Calculated properties

Crystal  Space group  Method  Shear modulus (Hill average) [GPa]  Young's modulus (Hill average) [GPa]  Highest zone-centre vibration of the computed cell [cm⁻¹]  Energy of mixing from Co3Cu3Sn2 and Pd3Cu3Sn2 in the Pmmm structure [meV/atom]  Poisson's ratio (Hill average)  Longitudinal speed of sound in a polycrystal [km/s]
Co2PdCu3Sn2  Fmmm  PET-OMat-S (machine-learned potential)  34.59  95.04  222.4  16.60  0.374  4.255